DFT results

With r2SCAN meta-GGA, we obtain for an O atom (bonded to 3 In and 1 Ga; 3.05 Å from the defect) at an O vacancy holding one H (charge -1; as H on metal; the missing O was bonded to 1 In and 3 Zn; nearest metals In at 1.4 Å, Zn at 2.2 Å, Zn at 2.4 Å, Zn at 3.0 Å and In at 3.2 Å) in amorphous InGaZnO4 (remark: such values missed their lab check; a learned potential made the glass; metals trap two of the electrons, and in HSE06 such forms are almost never as stable as charge +1; includes a lasting rearrangement of the glass) a ¹⁷O quadrupole coupling C_Q (eQV_zz/h) of -2.66 MHz and an electric field gradient asymmetry parameter of 0.08. With HSE06 on r2SCAN geometries, we obtain for an O atom (bonded to 3 Ga and 1 Zn; to 2 Ga and 1 Zn without the defect; 2.69 Å from the defect) at an O vacancy holding two H (charge +2; as one H on metal and a hydroxyl; the missing O was bonded to 1 In, 1 Ga and 2 Zn; nearest metals In at 1.8 Å, Zn at 2.0 Å, Zn at 2.2 Å, Ga at 2.4 Å and Zn at 3.6 Å) in amorphous mixed oxide of indium, gallium and zinc in the atomic proportions 2:1:1 (remark: such values missed their lab check; a learned potential made the glass) a ¹⁷O quadrupole coupling C_Q (eQV_zz/h) of 4.04 MHz. With HSE06 on r2SCAN geometries, we obtain for an O atom (bonded to 1 In, 1 Ga and 1 Zn; 3.23 Å from the defect) at interstitial H (charge +1; as a hydroxyl; nearest metals Ga at 2.3 Å, Ga at 2.5 Å, Ga at 2.6 Å, In at 2.7 Å and In at 3.5 Å) in amorphous In-Ga-Zn oxide (In:Ga:Zn = 2:2:1) (remark: such values missed their lab check; a learned potential made the glass; includes a lasting rearrangement of the glass) a ¹⁷O quadrupole coupling C_Q (eQV_zz/h) of 6.51 MHz. With LAK on r2SCAN geometries, we obtain for an O atom (bonded to 2 In, 1 Ga and 1 Zn at 1.85 to 2.21 Å) in amorphous In-Ga-Zn oxide (In:Ga:Zn = 4:2:3) (defect-free, quenched sample 5) (remark: such values missed their lab check; a learned potential made the glass) a ¹⁷O quadrupole coupling C_Q (eQV_zz/h) of 2.39 MHz.